## InGaZnO4 (amorphous), O atom (bonded to 1 Ga and 2 Zn; 3.30 Å from the defect) at interstitial H (charge -1; as a hydroxyl; nearest metals Ga at 2.6 Å, Zn at 2.6 Å, Zn at 2.7 Å, In at 3.0 Å and Ga at 3.2 Å)
HSE06 on r²SCAN geometries results
remark: such values missed their lab check; a learned potential made the glass; it may ionize in a larger cell; metals trap two of the electrons, and in HSE06 such forms are almost never as stable as charge +1; includes a lasting rearrangement of the glass
C_Q (e²qQ/h) of ¹⁷O: -4.20 MHz

## amorphous indium gallium zinc oxide with an atomic ratio of In:Ga:Zn = 2:1:1, O atom (bonded to 3 In and 1 Zn at 2.01 to 2.23 Å), defect-free, melt-quenched sample 7
LAK on r²SCAN geometries results
remark: such values missed their lab check; a learned potential made the glass
C_Q (e²qQ/h) of ¹⁷O: -1.68 MHz